{"compound": "hydroxylated α-cristobalite SiO2(101) (single silanols, 4.9 OH/nm²)", "system": "C atom (in C16H36MgN4; bonded to 3 H and C; C-C 1.52 Å; one of 8 alike) of reacted bis(N,N'-diisopropylacetamidinato)magnesium (turned into C16H36MgN4 (with H2 from the slab, on O)), 0.61 nm⁻² coverage", "method": "PBEsol ΔSCF on r²SCAN+rVV10 geometries", "remark": "not checked against measurements; other products may be lower", "core-level C 1s binding-energy shift (relative to C bonded to 3 H and C in gaseous Mg(iPr-amd)2, 1.53 Å from its heavy neighbour) [eV]": 0.44}
{"compound": "hydroxylated m-HfO2(-111) with terminal and bridging OH coverages of 2.3 and 2.3 nm⁻²", "system": "C atom (in C6H17HfN2; bonded to 2 H, N and C; one of 2 alike) of the adsorbed product of the step O-Hf(NEtMe)3* → O-HfH(NEtMe)2* + MeN=CHMe (earlier: Hf(NEtMe)4 binds at O-H and loses NEtMe as HNEtMe), 0.76 nm⁻² coverage", "method": "HSE06 ΔSCF on r²SCAN+rVV10 geometries", "remark": "not checked against measurements; the product may have lower forms", "shift in C 1s core binding energy relative to carbon attached to 2 H, N and another C in Hf(NMeEt)4 gas [eV]": -0.17}
{"compound": "model 4 of the polar SiO2/4H-SiC interfaces", "system": "C atom (bonded to 1 C at 1.64 Å and 3 Si at 1.90 to 1.93 Å; 2.6 Å from the defect's centre; 1.3 Å into the 4H-SiC from the interface at the Si face (0001) of 4H-SiC) at a regular C-C bond with added H (charge +1; 0.2 Å into the 4H-SiC from the interface at the Si face (0001) of 4H-SiC) in a stack", "method": "r²SCAN ΔSCF on HSE06 geometries", "remark": "atoms' shifts narrowly missed their lab check; one small model of the interface; the passivant doesn't stay bonded at the defect", "E_B(C 1s) − ⟨E_B⟩(C 1s inside defect-free 4H-SiC) [eV]": 1.04}
{"compound": "clean α-Al2O3(0001) surface", "system": "C atom (in CH3; bonded to 3 H, and to Al of the surface) of reacted SiHMe3 (split into C2H7Si (on Al and O) and CH3 (on Al)), 0.73 nm⁻² coverage", "method": "r²SCAN ΔSCF on r²SCAN+rVV10 geometries", "remark": "not checked against measurements; other products may be lower", "core-level C 1s binding-energy shift (relative to C bonded to 3 H and Si in gaseous SiHMe3) [eV]": -1.81, "initial-state part of the C 1s shift (relative to C bonded to 3 H and Si in gaseous SiHMe3) [eV]": -0.78, "final-state (screening) part of the C 1s shift (relative to C bonded to 3 H and Si in gaseous SiHMe3) [eV]": -1.03}
{"compound": "0.25 ML O(hcp)/Ru(0001)-(2×2)", "system": "C atom (bonded to 3 H and C; one of 2 alike) of intact adsorbed tricarbonyl(2,3-dimethylbutadiene)ruthenium, 0.99 nm⁻² coverage", "method": "r²SCAN ΔSCF on r²SCAN+rVV10 geometries", "remark": "not checked against measurements; at best metastable, as a reacted form is lower; the hole is probably overscreened in this small cell", "core-level C 1s binding-energy shift (relative to C bonded to 3 H and C in gaseous Ru(dmbd)(CO)3, after adding the adsorbate-free surface's work function) [eV]": -0.79, "final-state (screening) part of the C 1s shift (relative to C bonded to 3 H and C in gaseous Ru(dmbd)(CO)3, after adding the adsorbate-free surface's work function) [eV]": -1.42}
{"compound": "bare Mo(110) slab", "system": "C atom (bonded to 3 H and C) of intact adsorbed acetylacetone (enol), 0.89 nm⁻² coverage", "method": "RPBE ΔSCF on r²SCAN+rVV10 geometries", "remark": "not checked against measurements", "core-level C 1s binding-energy shift (relative to C bonded to 3 H and C in gaseous Hacac, 1.50 Å from its heavy neighbour, after adding the adsorbate-free surface's work function) [eV]": -1.35}
{"compound": "Si(100)-(2×1) with the dangling bond of every dimer atom saturated by one H", "system": "C atom (in C5H9O2; bonded to 3 H and C; one of 2 alike) of reacted acetylacetone (enol) (turned into C5H9O2 (with H from the slab, on Si)), 0.85 nm⁻² coverage", "method": "HSE06 ΔSCF on r²SCAN+rVV10 geometries", "remark": "not checked against measurements; other products may be lower", "ΔE_B(C 1s) relative to C bound to 3 H and C (non-H neighbor at 1.50 Å) in the free Hacac molecule [eV]": -1.72}
{"compound": "clean (100)-oriented TiN surface", "system": "C atom (bonded to H and 2 C, and to Ti of the surface) of intact adsorbed (benzene)(1,3-cyclohexadiene)ruthenium, 0.86 nm⁻² coverage", "method": "RPBE ΔSCF on r²SCAN+rVV10 geometries", "remark": "not checked against measurements; partly dissociated, with a bond stretched by over 18%", "core-level C 1s binding-energy shift (relative to C bonded to H, 2 C and Ru in gaseous Ru(C6H6)(chd), 1.41, 1.42 and 2.24 Å from its heavy neighbours, after adding the adsorbate-free surface's work function) [eV]": -3.11}